Computed values

Compound; Space group; System; Theory; Remark; Result
alpha-Al2O3; R-3c; Ni on Al's site, charge -1, spin 1, about C3 symmetry, nucleus: Ni with 6 O at 1.98 to 2.07 Å, part of the defect and with the most spin; PBEsol on HSE06 geometries; -; Voronoi spin population of the atom 1.553 electrons
silicon (Si); -; nearest-neighbor Au(Si)–Ge(Si) pair, charge +1, spin 1, about Cs symmetry, nucleus: Au with 3 Si at 2.43 Å and 1 Ge at 2.57 Å, part of the defect and with the most spin; DFT-HSE06; the ground state is unsure; "Voronoi spin population of the atom 0.345 electrons; s-projected spin magnetization within the atom's PAW sphere -0.007 electrons; spin-up minus spin-down p occupation in the atom's PAW sphere 0.172 electrons; d-projected spin magnetization within the atom's PAW sphere 0.061 electrons"
aluminum nitride (AlN); -; nearest-neighbor Zr(Al)–Hᵢ pair, charge -1, spin 1/2, about Cs symmetry, nucleus: Zr with 1 H at 1.85 Å and 5 N at 2.09 to 2.81 Å, part of the defect and with the most spin; PBEsol on HSE06 geometries; -; Voronoi spin population of the atom 0.429 electrons
zinc blende Si₀.₅Ge₀.₅; F-43m, no. 216; Crᵢ, an ordered alloy, charge +1, spin 5/2, about Td symmetry, nucleus: Si with 4 Ge at 2.40 Å, 6.07 Å from the atom with the most spin, mean of 12 alike; DD-PBE0 on HSE06 geometries; -; Voronoi spin population of the atom 0.006 electrons
rutile TiO2; P42/mnm; Os on Ti's site, charge +2, spin 1, about C2h symmetry, nucleus: Ti with 6 O at 1.92 to 2.01 Å, 3.6 Å from the atom with the most spin, mean of 2 alike; PBEsol on HSE06 geometries; -; Voronoi spin population of the atom 0.020 electrons
4H-silicon carbide; P6₃mc, no. 186; Ir(Si), 4H polytype, charge -2, spin 3/2, on the hexagonal site of Si, about C3v symmetry, nucleus: Ir with 4 C at 2.06 to 2.08 Å, part of the defect and with the most spin; DD-PBE0 on HSE06 geometries; -; Voronoi spin population of the atom 1.203 electrons
diamond-cubic Ge; Fd-3m; C on Ge's site next to S on Ge's site, at the measured lattice, charge +1, spin 1/2, about C3v symmetry, nucleus: Ge with 4 Ge at 2.44 to 2.50 Å, 3.9 Å from the atom with the most spin, mean of 6 alike; r2SCAN on HSE06 geometries; -; Voronoi spin population of the atom 0.009 electrons
ferroelectric orthorhombic hafnium dioxide; -; nearest-neighbor Mg(Hf)–Si(Hf) pair, charge -3, spin 1/2, about C1 symmetry, nucleus: Si with 3 O at 1.67 to 1.70 Å, part of the defect and with the most spin; PBEsol on HSE06 geometries; the electron may be partly the host's own; Voronoi spin population of the atom 0.562 electrons
α-quartz silicon dioxide; -; nearest-neighbor Al(Si)–Hf(Si) pair, charge 0, spin 1/2, about C1 symmetry, nucleus: Hf with 4 O at 1.90 to 2.01 Å, part of the defect, 2.01 Å from the atom with the most spin; r2SCAN on HSE06 geometries; HSE06, which gave the structure, may spread the hole too far; Voronoi spin population of the atom -0.005 electrons
hexagonal La2O3; P-3m1; Zn on La's site, charge 0, spin 1/2, about Cs symmetry, nucleus: La with 7 O at 2.34 to 2.80 Å, 2.8 Å from the atom with the most spin, mean of 2 alike; PBEsol on HSE06 geometries; a lower, rearranged state exists; Voronoi spin population of the atom -0.005 electrons
monoclinic zirconium oxide; P2₁/c, no. 14; nearest-neighbor Hf(Zr)–Si(Zr) pair, charge -1, spin 1/2, about C1 symmetry, nucleus: Hf with 7 O at 2.04 to 2.26 Å, part of the defect, 3.45 Å from the atom with the most spin; r2SCAN on HSE06 geometries; -; Voronoi spin population of the atom 0.010 electrons
gallium(III) nitride (GaN); -; nearest-neighbor As(N)–Fe(Ga) pair, charge +2, spin 5/2, about Cs symmetry, nucleus: Ga with 4 N at 1.91 to 1.98 Å, 2.78 Å from the atom with the most spin; DD-PBE0 on HSE06 geometries; "a state with opposed spins is lower; not HSE06's ground state"; Voronoi spin population of the atom 0.003 electrons
gallium(III) arsenide (GaAs); -; Ag(Ga), charge -1, spin 1/2, about C1 symmetry, nucleus: As with 4 Ga at 2.45 to 2.47 Å, 3.95 Å from the atom with the most spin; PBEsol on HSE06 geometries; sensitive to the k-mesh; Voronoi spin population of the atom 0.035 electrons
sinoite (disilicon dinitride oxide); -; nearest-neighbor Al(Si)–Al(Si) pair, charge 0, spin 1, about C1 symmetry, nucleus: Si with 1 O at 1.61 Å and 3 N at 1.70 to 1.76 Å, 4.35 Å from the atom with the most spin; PBEsol on HSE06 geometries; -; Voronoi spin population of the atom -0.002 electrons
gallium(III) phosphide (GaP); -; nearest-neighbor O(P)–Zn(Ga) pair, charge -1, spin 1/2, about Cs symmetry, nucleus: P with 4 Ga at 2.35 to 2.39 Å, 2.39 Å from the atom with the most spin; r2SCAN on HSE06 geometries; this charge is never the stable one; Voronoi spin population of the atom 0.056 electrons
ordered Hf₀.₅Zr₀.₅O₂; Pc, no. 7; Ta(Hf), polar orthorhombic phase, Hf and Zr in alternate (001) planes, charge 0, spin 1/2, about C1 symmetry, nucleus: Zr with 7 O at 2.04 to 2.26 Å, 3.46 Å from the atom with the most spin; r2SCAN on HSE06 geometries; -; Voronoi spin population of the atom 0.013 electrons